Task: estimate the DFT-r2SCAN result for AgNi4Zr [F-43m] (under biaxial strain of +2.4% in the (001) plane, other dimensions fixed).
Answer: phonon-limited basal-plane resistivity at 300 K 14.45 μΩ·cm, c-axis resistivity due to electron-phonon scattering at 300 K 13.82 μΩ·cm, λ_ep 0.146 and mean free path of electrons at 300 K 9.316 nm

Task: estimate the DFT-PBEsol result for Al5CuMo2 [P4/mmm] (remark: doubtful).
Answer: phonon-limited basal-plane resistivity at 300 K 39.69 μΩ·cm, c-axis resistivity due to electron-phonon scattering at 300 K 20.09 μΩ·cm, λ_ep 0.139 and mean free path of electrons at 300 K 23.41 nm